Computed values

## ordered In0.2Ga0.4Al0.4 [C2/m, No. 12]
r²SCAN results
ρ × λ (worst axis): 17.4 ×10⁻¹⁶ Ω m²

## NiTh5Se4 [I4/m, No. 87]
r2SCAN+rVV10 results
R(450 nm): 28 %
R(550 nm): 44 %
R(633 nm): 54 %
R(650 nm): 56 %

## HfZr2TaN4 [P2/m, No. 10]
r²SCAN results
400–700 nm absorption cross section per volume of a sphere in water in the small-particle limit: 44 μm²/μm³
700–1350 nm absorption cross section per volume of a sphere in water in the small-particle limit: 0.71 μm²/μm³

## TaWMo [I4mm, No. 107]
r²SCAN results
400–700 nm absorption cross section per volume of a sphere in water in the small-particle limit: 11 μm²/μm³
700–1350 nm absorption cross section per volume of a sphere in water in the small-particle limit: 4.2 μm²/μm³